Computed values

| Compound | System | Functional | Remark | Result |
|---|---|---|---|---|
| Si (Fd-3m) with B on 0.781% of the Si sites (3.9×10²⁰ cm⁻³) | periodic array of neutral dopants, at the undoped r2SCAN lattice, no spin-orbit coupling | TASK on r2SCAN geometries | not checked against measurements | E_VBM − EF (pristine host, rigid bands, equal hole concentration) 0.187 eV; g(EF) of the undoped host in the rigid-band model at equal hole concentration 3.2e+21 per eV per cm³ |
| F-43m phase of GaAs with Mg-for-Ga substitution at 6.25% of the Ga positions (doping level 1.4×10²¹ cm⁻³) | neutral dopants arranged periodically, fixed undoped r2SCAN cell, without spin-orbit interaction | r²SCAN | not checked against measurements | Fermi energy below the valence band edge for jellium doping of the pure host to the same hole density 0.346 eV |
| 2H-WS2 (P63/mmc) with N on 1.56% of the S sites (5.7×10²⁰ cm⁻³) | bulk layered crystal, periodic array of neutral dopants, at the undoped r2SCAN+rVV10 lattice, no spin-orbit coupling | r2SCAN on r2SCAN+rVV10 geometries | not checked against measurements | E_VBM − EF (pristine host, rigid bands, equal hole concentration) 0.357 eV; g(EF) of the undoped host in the rigid-band model at equal hole concentration 2.6e+21 per eV per cm³ |
| arsenic-doped 2H-WSe2 (P63/mmc) at a doping level of 6.7×10²⁰ atoms/cm³ (2.08% Se-site substitution) | layered crystal in bulk form, neutral dopant superlattice, r2SCAN+rVV10 cell parameters of the undoped host, SOC excluded | HSE06 on r2SCAN+rVV10 geometries | not checked against measurements; the sampled k-points may miss some valleys | depth of the Fermi level below the VBM 0.291 eV; EC − EF 1.697 eV |